Calculated properties

| Crystal | System | Theory | Remark | Surface stress along the cell's 5.33 Å edge (positive if tensile) [N/m] | Surface stress perpendicular to the cell's 5.33 Å edge (positive if tensile) [N/m] | Magnitude of the shear surface stress along the cell's 5.33 Å edge [N/m] |
|---|---|---|---|---|---|---|
| free-standing α-Ga2O3 in the corundum structure (R-3c, (11-20) slab, thickness = 6 cation layers) | reference cell for hkl: 5.0 × 5.0 × 13.4 Å, adsorbate loading per face: 4 H2O per 39 Å² | r2SCAN+rVV10 | not checked against measurements | -3.03 | -1.01 | 0.23 |